Computed values

PET-MAD predicts that the (112) facet of MnAl3 [I4/mmm] has a MLIP molecular adsorption energy of CH4 (MLIP-relaxed structures) of -0.10 eV.